First-principles data

compound; case; theory; ¹⁷O A_iso [MHz]; axial component of the ¹⁷O hyperfine tensor, (A∥ − A_iso)/2 [MHz]; ¹⁷O quadrupolar coupling constant CQ [MHz]; Voronoi spin population of the atom [electrons]
low quartz (silicon dioxide); Ga substitutional on Si paired with a Cu interstitial defect, charge +1, spin 1/2, about C1 symmetry, nucleus: O with 1 Si at 1.64 Å, 1 Ga at 1.90 Å and 1 Cu at 1.97 Å, 1.97 Å from the atom with the most spin; DD-PBE0 on HSE06 geometries; -45.0; -10.5; 4.93; 0.053